DFT results

Formula & Case & Functional & Remark & d$_{min}$(O_ads-Ru_surf) [angstrom] \\
\hline
O$_3$/Ru(10-10), clean surface & coverage 1.09 per nm², intact & vdW-DF2 & at best metastable, as a reacted form is lower in r2SCAN+rVV10 & 1.91 \\